crystal  space group  case  theory  G₀W₀ margin of the topological class [eV]  signed inversion gap at the G0W0 level (negative when bands are inverted) [eV]
LiGeSe  C2/c  start: HSE06  G0W0 from HSE06 with spin-orbit coupling  0.13  0.13